Compound, Space group, Theory, Remark, Density [g/cm³], Mean distance to the nearest neighbour [Å], Lattice constant a [Å], Lattice constant c [Å], Mean distance from the P site to its 4 nearest neighbours [Å]
tetragonal PMnO₃, P4mm, rev-vdW-DF2, not the ground state, 3.829, 1.842, 3.378, 5.090, 1.923